DFT results

Co3Ni4Ir (C2/m)
functional: r2SCAN
absolute local spin moment on Ni including SOC: 0.80 μ_B
absolute local spin moment on Ir including SOC: 0.53 μ_B
total spin magnetic moment with spin-orbit coupling: 8.95 μB per formula unit

ScHfNb (P4/nmm)
functional: r2SCAN
absolute local spin moment on Hf including SOC: 0.19 μ_B
total spin magnetic moment with spin-orbit coupling: 0.22 μB per formula unit

TaPu3Na3S8 (R-3m, no. 166)
functional: r2SCAN
absolute local spin moment on Pu including SOC: 4.58 μ_B
absolute local spin moment on Ta including SOC: 0.42 μ_B
total spin magnetic moment with spin-orbit coupling: 15.50 μB per formula unit

CoFeCm2O6 (P21/c, no. 14)
functional: r2SCAN+U
absolute local spin moment on Co including SOC: 0.15 μ_B
absolute local spin moment on Fe including SOC: 3.90 μ_B
absolute local spin moment on curium including SOC: 6.19 μ_B
total spin magnetic moment with spin-orbit coupling: 8.67 μB per formula unit

Mn3YRa4O12 (R-3m, no. 166)
functional: r2SCAN+U
absolute local spin moment on Mn including SOC: 2.49 μ_B
total spin magnetic moment with spin-orbit coupling: 8.02 μB per formula unit

USrLi2F8 (I-4, no. 82)
functional: r2SCAN+U
absolute local spin moment on U including SOC: 1.59 μ_B
total spin magnetic moment with spin-orbit coupling: 1.88 μB per formula unit

TlFeF6 (P-31c)
functional: r2SCAN+U
absolute local spin moment on Fe including SOC: 4.09 μ_B

HgBaNa2F8 (P2/m, no. 10)
functional: r2SCAN
absolute local spin moment on Hg including SOC: 0.53 μ_B

SrPu4S8 (C2/m)
functional: r2SCAN+rVV10
absolute local spin moment on Pu including SOC: 4.17 μ_B
total spin magnetic moment with spin-orbit coupling: 17.38 μB per formula unit

AuFe (P4/mmm, no. 123)
functional: r2SCAN
absolute local spin moment on Fe including SOC: 3.22 μ_B
total spin magnetic moment with spin-orbit coupling: 3.13 μB per formula unit

YbTl3Se3 (P21/m, no. 11)
functional: r2SCAN+rVV10
absolute local spin moment on Yb including SOC: 0.57 μ_B

PuUK2N4 (P2/m, no. 10)
functional: r2SCAN
absolute local spin moment on Pu including SOC: 3.43 μ_B
total spin magnetic moment with spin-orbit coupling: 3.82 μB per formula unit